Simulation summary

* LaInCN2O2 (P3m1): PBE0 calculated smallest direct gap 4.521 eV
* Ta2AsP (R3m): DFT-PBEsol product of resistivity and electron mean free path in the ab plane 11.71 10⁻¹⁶ Ω m², Poisson's ratio (Voigt–Reuss–Hill average) 0.329, longitudinal sound velocity vl (polycrystalline) 4.934 km/s, polycrystalline transverse sound velocity 2.491 km/s, Debye temperature (elastic) 327.2 K
* BaSrGaGe (Amm2): DFT-HSE06 lowest zone-centre optic mode frequency (negative when imaginary) 78.62 cm^-1
* In2AlP2As (I-4m2): DFT-r2SCAN a 4.113 Å, length of lattice vector c 17.48 Å, density ρ 4.420 g cm⁻³, average nearest-neighbor distance ⟨dNN⟩ 2.490 Å, shortest Al–X distance (X in the first shell) 2.409 Å, distance from Al to its farthest first-shell neighbor 2.409 Å
* Na2TlInF6 (R3): DFT (LDA) orientationally averaged electronic relative permittivity εr,∞ 2.498, directionally averaged long-wavelength refractive index 1.581, Δn (ne − no) -0.013
* SrSc2HfO6 (R-3): DD-PBE0+SOC calculated smallest direct gap 7.386 eV
* SrLaS2F (P4/nmm): DFT-PBEsol heat of formation -2.65 eV atom⁻¹
* Mg3TiAg4 (P4/mmm), on the lattice of Mg3ScAg4: WC DOS within ~0.2 eV of EF 0.648 states/eV per atom
* TiAsSe (C2/m): DFT-r2SCAN calculated band gap Eg 0.00 eV
* Y6Co4NiPd (I4/mmm), under uniaxial strain of -2.4% in the [100] direction: PET-OMat-S (machine-learned potential) cell volume per atom 19.2 Å³ per atom
* Cd4STe3 (C2/m): DFT-r2SCAN ⟨d⟩ from the Cd site to its 6 NNs 2.977 Å
* In6NPSb4 (Pmm2): LAK (remark: doubtful: it includes the strain energy of another functional's geometry) heat of formation -0.18 eV atom⁻¹